Computed values

rMS-RPBEl run on tetragonal IrSrBN [P4/nmm], (100) surface, 13.1 Å film (remark: doubtful: it includes the strain energy of another functional's geometry) finished: surface energy = 1.49 J/m²